Calculated properties

## single interstitial Zr atom in a-Ta$_{75}$Si$_{25}$, seeded in the largest open-volume sites and relaxed, site-averaged
r2SCAN meta-GGA results
remark: a learned potential made the glass
Bader charge of Zr at its equilibrium site: 1.09 e
volume assigned to zirconium at rest by Bader partitioning of the charge density: 14.5 Å^3
Zr magmom, relaxed site: 0 μ_B
first-neighbour distance of the Zr atom at its local energy minimum: 2.63 Å

## ZrSiO4 (I41/amd), vacancy of O next to interstitial H, charge +1, atom: Zr with 7 O at 2.04 to 2.28 Å and 1 H at 2.34 Å, 2.3 Å from the defect
r2SCAN meta-GGA results
remark: the H fills the vacancy
ground-state q$_{Bader}$(Zr): 2.70 e
change in Zr Bader charge relative to the perfect crystal: -0.05 e

## Zr/1H-WS$_{2}$ free-standing monolayer with two adjacent top-face S monovacancies (one Zr atom), adsorbed state for incidence from below
r2SCAN+rVV10 results
Bader partial charge of zirconium: 1.36 e
local magnetic moment on the Zr atom from Hirshfeld partitioning: 1.59 μ_B
N↑ − N↓: 2 μ_B
d$_{min}$(Zr–S): 2.47 Å
d$_{min}$(Zr–W): 3.17 Å

## surface-hydroxylated m-ZrO$_{2}$($\bar{1}$11) (4.5 OH_br/nm²), surface Zr atom (bonded to 6 O, and to N of the adsorbate; 1.4 Å below the adsorbate-free surface's top heavy atom; one of 2 alike) beside intact adsorbed Hf(NEtMe)4, coverage = 0.75/nm2
r2SCAN on r2SCAN+rVV10 geometries results
remark: at best metastable, as a reacted form is lower; a bond of the surface opens
ground-state partial charge on Zr from Bader analysis: 2.65 e
Bader atomic charge q(Zr) in the core-hole final state, hole charge counted: 2.66 e
highest minus lowest initial-state Zr 3d5/2 core-level shift (CLS) among like atoms: 0.22 eV

## A-lanthanum sesquioxide, fluorine substituting for oxygen complexed with zirconium substituting for lanthanum (F$_{O}$–Zr$_{La}$), charge 0, on the O site with 6 La at 2.73 Å, atom: Zr with 5 O at 2.06 to 2.25 Å, part of the defect
r2SCAN meta-GGA results
ground-state q$_{Bader}$(Zr): 2.00 e

## single interstitial Zr atom in a-Ta$_{40}$W$_{35}$Si$_{25}$, seeded in the largest open-volume sites and relaxed, site-averaged
r2SCAN meta-GGA results
remark: a learned potential made the glass
Bader charge of Zr at its equilibrium site: 1.09 e
volume assigned to zirconium at rest by Bader partitioning of the charge density: 14.2 Å^3
Zr magmom, relaxed site: 0 μ_B
first-neighbour distance of the Zr atom at its local energy minimum: 2.57 Å

## TiN(111)/Hf$_{0.5}$Zr$_{0.5}$O$_{2}$/TiN(111) heterostructure with an orthorhombic Hf$_{0.5}$Zr$_{0.5}$O$_{2}$ layer, Zr atom (bonded to 7 O at 2.02 to 2.41 Å; 4.0 Å from the defect's centre; 2.7 Å into the orthorhombic Hf0.5Zr0.5O2 from the electrode's outer plane that the polarization points towards) at Cl on O's site (1.6 Å into the orthorhombic Hf0.5Zr0.5O2 from the electrode's outer plane that the polarization points towards) in a stack
r2SCAN meta-GGA results
remark: one small model of the interface; includes a wider rearrangement of the stack; atoms move off their sites; the stack's own moments are left out
Bader partial charge q of zirconium (ground state): 2.60 e
on-site electron population difference, core-hole state minus ground state, in bands within ~1 eV of E$_{F}$: 1.10

## titanium(III) nitride (Fm$\bar{3}$m), (100) cleavage with Zr replacing Ti atoms at the fracture plane, Zr sheet, 2.79 per nm² or 1 per 4 primitive cells of the plane, charge-balanced cell, cut between atomic planes 2.12 Å apart, Ti and N outermost on either side, post-cleavage relaxed surface with Zr
r2SCAN meta-GGA results
partial charge on zirconium from Bader analysis: 2.11 e
d$_{min}$(Zr-N): 2.132 Å
vertical position of Zr with respect to the outermost host atom (positive outward): -0.05 Å

## HfZrO4 (Pc), La on Zr's site next to a vacancy of O, polar orthorhombic phase, Hf and Zr in alternate (001) planes, charge +1, on the O site with 2 Zr at 2.04 to 2.16 Å and 1 Hf at 2.13 Å
r2SCAN meta-GGA results
net atomic charge from Bader analysis for one Zr atom 3.0 Å from the center of the defect: 2.63 e
net atomic charge from Bader analysis for one Hf atom 3.0 Å from the center of the defect: 2.59 e
net atomic charge from Bader analysis for one O atom 3.1 Å from the center of the defect: -1.37 e
net atomic charge from Bader analysis for one O atom 3.2 Å from the center of the defect: -1.35 e
net atomic charge from Bader analysis for one O atom 3.3 Å from the center of the defect: -1.32 e
net atomic charge from Bader analysis for one O atom 3.4 Å from the center of the defect: -1.33 e

## α-aluminum(III) oxide, hafnium substituting for aluminum complexed with zirconium substituting for aluminum (Hf$_{Al}$–Zr$_{Al}$), charge 0, atom: Zr with 6 O at 2.08 to 2.19 Å and 1 Hf at 2.60 Å, part of the defect
r2SCAN meta-GGA results
ground-state q$_{Bader}$(Zr): 2.02 e

## Ni$_{2}$Al$_{3}$ (P$\bar{3}$m1), vacancy-mediated migration of zirconium, substitutional on the Ni site, paired with V_Ni
r2SCAN meta-GGA results
QTAIM (Bader) net atomic charge of Zr at the saddle point: 1.04 e
local magnetic moment on Zr in the transition state: 0 μ_B
saddle-point relaxation volume: 17.3 Å^3
minimum Zr-Al distance at the transition state: 2.62 Å
minimum Zr-Ni distance at the transition state: 2.63 Å

## clean β-Si$_{3}$N$_{4}$(10$\bar{1}$0) slab, Zr atom (in Cl2Zr; bonded to 2 Cl, and to 3 N of the surface) of reacted ZrCl4 (split into Cl2Zr (on N and Si) and 2 × Cl (on Si)), coverage = 0.76/nm2
r2SCAN on r2SCAN+rVV10 geometries results
remark: other products may be lower; less sure, as electrons probably drifted into a level that the hole pulls down
Bader atomic charge q(Zr) in the core-hole final state, hole charge counted: 2.12 e
ΔN$_{Bader}$ of the adsorbate (core-hole state minus ground state, overestimates charge transfer): 0.92